DFT results

DSH gives HfSiO4 (I41/amd) (+3% biaxial strain in the (001) plane, other dimensions held) a calculated smallest direct gap of 8.636 eV.
PET-OMat-S (machine-learned potential) gives FeLiI4 (I-4, tetragonal) a shear modulus (Hill average) of 2.20 GPa, a Young's modulus (Hill average) of 5.39 GPa, a highest zone-centre vibration of the computed cell of 260.3 cm⁻¹, a Poisson's ratio (Hill average) of 0.229, a longitudinal speed of sound in a polycrystal of 1.309 km/s and a transverse speed of sound in a polycrystal of 0.776 km/s.